Computed values

compound	space group	case	theory	average distance from Mn to its 6 nearest neighbors [Å]
MnCrN2F2	Cmm2	2 + 2 superlattice	PBEsol	2.007